Computed values

- clean TiN(100) slab, Cl atom (bonded to Ti of the surface) of the adsorbed product of the step SiCl3* → SiCl2* + Cl* (earlier: Si2Cl6 dissociates at its bond to SiCl3; SiCl3 = trichlorosilyl), surface coverage 0.86 nm⁻²: r²SCAN on r²SCAN+rVV10 geometries (remark: the program warned about the relaxation's electronic state; the product may have lower forms) Bader atomic charge q(Cl) in the electronic ground state -0.65 e, Cl Bader charge (core-hole state, incl. hole charge) 0.00 e, ΔN$_{Bader}$ of the adsorbate (core-hole state minus ground state, overestimates charge transfer) 0.49
- Si-O bond breaking by the H$_{3}$PO$_{4}$/H$_{3}$O⁺ pair in the water-solvated Si(CH$_{3}$)$_{3}$-OSiH$_{3}$ cluster model of a low-dielectric-constant organosilicate, with 3 extra waters treated explicitly, 1 mol L⁻¹ preassembled etchant, direct pathway involving no adduct: PBE0-D3(BJ)/SMD//B3LYP-D4 (remark: this method missed its lab check) common logarithm of the transition-state theory (TST) rate per bond per second with 1 molar pre-associated etchant at 25 °C -4.3
- a-InGaZnO$_{4}$ surface at a coverage of 6.9 OH/nm², band of the bend of OH bonded to Ga (mixed with the rock of CH3 bonded to Si; one mode per cell) at the reacting site after the step O-H* + SiMe3(NMe2) → O-SiMe3* + HNMe2, lateral cell size 1.2 nm²: DFT-PBEsol (remark: not checked against measurements; one small patch, and a learned potential made the glass; the product may have lower forms) surface-normal component of the infrared intensity per cell 14 km/mol
- Si$_{2}$H$_{6}$* scission to SiH$_{3}$SiH$_{2}$* + H* on Si-terminated PtSi (011) (axis convention b < a < c) precovered by 15.8 Si nm⁻², simulation cell of 1.58 nm² in the surface plane: harmonic transition-state theory on RPBE//rev-vdW-DF2 (remark: the surface itself rearranges; the layer rearranges into a lower form than its reference; an adsorbed state may be short-lived; the search may have missed a lower arrangement of the layer) log10 of the backward rate constant in site⁻¹ s⁻¹ at 300 °C and unit coverages -2.9
- wurtzite aluminium nitride [P6$_{3}$mc], pair made of a Ga-for-Al substitution and a Li-for-Al substitution, charge 0, spin 1, about Cs symmetry, nucleus: Ga with 4 N at 1.92 to 1.95 Å, part of the defect, 3.17 Å from the atom with the most spin: hybrid DFT (HSE06) ⁶⁹Ga nuclear quadrupole coupling eQV_zz/h 12.8 MHz, asymmetry of the EFG tensor 0.28, spin density integrated over the atom's Voronoi cell -0.005 electrons, N$_{s}$↑ − N$_{s}$↓ in the atom's PAW sphere -0.005 electrons, p-projected spin magnetization within the atom's PAW sphere -0.010 electrons, d-orbital spin population in the atom's PAW sphere 0.010 electrons
- initially bare W(110), after adsorbing 10.6 S per nm², reaction H2S(g) → S(surface) + H2(g), 0.85 nm² cell: rev-vdW-DF2//r²SCAN+rVV10 (remark: r2SCAN+rVV10 missed its lab check) average reaction energy from zero to this coverage -2.41 eV
- α-aluminium oxide, pair made of a C-for-O substitution and a F-for-O substitution, charge -3, C1 symmetry, local vibrational mode: the 2nd highest of 2: HSE06 at r²SCAN's lattice (remark: its lab check passed, but had no case like this; may lie within the host's longitudinal optical band) vibrational wavenumber in the harmonic approximation using a cell with 80 sites and a single k point 908 cm-1
- gallium dangling bond back-bonded to three arsenic atoms near the interface of Al$_{2}$O$_{3}$ with the (110) surface of In$_{0.5}$Ga$_{0.5}$As, 1.2 Å into the In0.5Ga0.5As from interface 1, the upper (110) face of In0.5Ga0.5As against Al2O3, total charge 0, reaction: Ga-H → bare Ga + H on a nearby anion: DFT (r2SCAN) (remark: one path at one site in one model; not checked against measurements) E$_{a}$,fwd 2.49 eV, E$_{TS}$ − E$_{FS}$ 0.80 eV, energy difference between final and initial states, E$_{f}$ − E$_{i}$ 1.69 eV